Calculated properties

At the HSE06 hybrid DFT level, a (100)-oriented surface of ZnSc₂S₄ (space group Fd3̄m, No. 227) (a half-occupied layer of Zn termination above Sc₂S₄, from the bulk band edges) shows a valence band maximum below the vacuum level of 6.51 eV. At the r2SCAN+rVV10 level, Ta₂PdSe₄S₂ (space group C2/m, No. 12) shows a density of states at the Fermi energy including spin-orbit interaction of 0.16 per eV per atom. At the HSE06 hybrid DFT level, the Hᵢ defect in AgP₁₅ (space group P1̄, No. 2) shows a (-/+) level relative to the valence band maximum of 1.38 eV and a (-/+) level's depth below the conduction band minimum of 0.26 eV. At the HSE06 hybrid DFT level, the (001) surface of Pb3Bi2S6 (space group C2/m) (ending in S over Pb, from the bulk band edges) shows an electron affinity of 4.38 eV. According to r2SCAN+rVV10 with HSE06 band edges, Si vacancy in SiS2 (space group P21/c) (remark: further charges may be stable) has a ZPL position for hole capture by a center of charge -2 of 2.50 eV, a structural relaxation energy after a defect of charge -2 captures a hole of 0.28 eV, a mean phonon energy E_ph for capture of a hole by the -2 charge state of 57 meV, a ΔE_b (classical, nonradiative hole capture, q = -2) of 4.35 eV, a peak emission energy E_em for hole capture at charge -2 (if radiative) of 2.22 eV and a FWHM at 300 K of the luminescence from hole capture by a centre of charge -2 of 0.33 eV. At the HSE06 hybrid DFT level, the Li(Mg) defect in ordered Mg₀.₇₅Zn₀.₂₅O (space group Cm, No. 8) (position 2a, x/a = 0.25, y/b = 0, z/c = 0.92) (remark: further charges may be stable) shows a (-/0) level relative to the valence band maximum of 0.82 eV and a (-/0) level's depth below the conduction band minimum of 3.50 eV. According to HSE06 hybrid DFT, the Si(C) defect in rhombohedral B₄C (position 3a, x/a = 0, y/b = 0, z/c = 0) has a (0/+) level relative to the valence band maximum of 0.68 eV and a (0/+) level's depth below the conduction band minimum of 1.85 eV. At the r2SCAN meta-GGA level, the (1-13) surface of La4Cu6MnS10 (space group P-1) (ending in half a plane of S over half a plane of S and La) shows an energy of filled surface states above the top of the valence band of 0.30 eV and an azimuthally averaged tensile surface stress of 0.5 N/m. According to r2SCAN+rVV10, a (112̄0)-oriented surface of ordered Ga₀.₅Al₀.₅Sb₀.₅As₀.₅ (space group R3m, No. 160) (GaAlSbAs termination above GaAlSbAs) has a surface energy per unit area of 0.70 J m-2. At the r2SCAN+rVV10 with HSE06 band edges level, the V(Al) defect in ordered In₀.₅Al₀.₅Sb (space group P4̄m2, No. 115) (remark: further charges may be stable) shows a (2-/+) level relative to the valence band maximum of 0.43 eV, a (2-/+) level's depth below the conduction band minimum of 0.83 eV, a (3-/2-) level relative to the valence band maximum of 0.54 eV and a (3-/2-) level's depth below the conduction band minimum of 0.72 eV. At the r2SCAN with HSE06 band edges level, the Alᵢ defect in AlN (space group Fm3̄m, No. 225) (at the allowed chemical potentials that minimize its formation energy) (remark: further charges may be stable) shows a formation energy (charge +3, Fermi level at VBM) of 2.90 eV, a formation energy (charge +2, Fermi level at VBM) of 5.98 eV, a formation energy (charge +1, Fermi level at VBM) of 10.06 eV, a formation energy (charge 0, Fermi level at VBM) of 15.26 eV, a formation energy (charge -1, Fermi level at VBM) of 20.34 eV and a formation energy (charge -2, Fermi level at VBM) of 26.29 eV. According to r2SCAN+rVV10 with HSE06 band edges, the Li(Zn) defect in ordered Mg₀.₅Zn₀.₅Te (space group I4̄2d, No. 122) (at the allowed chemical potentials that minimize its formation energy) (remark: further charges may be stable) has a formation energy (charge 0, Fermi level at VBM) of 1.11 eV and a formation energy (charge -1, Fermi level at VBM) of 1.35 eV. At the r2SCAN meta-GGA level, a (110)-oriented surface of T1-Mo₅Si₃ (a half-occupied layer of Si termination above 2 Mo) shows an E_vac − E_F of 4.78 eV. According to r2SCAN+rVV10, a (110)-oriented surface of La₅Si₂P₂ (space group Cmce, No. 64) (a half-occupied layer of La termination above La and Si) has an E_vac − E_F of 2.73 eV. According to r2SCAN with HSE06 band edges, the Hᵢ defect in Ba₂LaSbO₆ (space group R3̄, No. 148) (at the allowed chemical potentials that minimize its formation energy) has an energy of defect formation with the Fermi level at the gap centre of 1.28 eV. According to r2SCAN+U, a (011)-oriented surface of V(PO₄)F (space group P1̄, No. 2) (O termination above F and PO) has a Δz of surface O (positive away from the slab center) of -0.73 Å.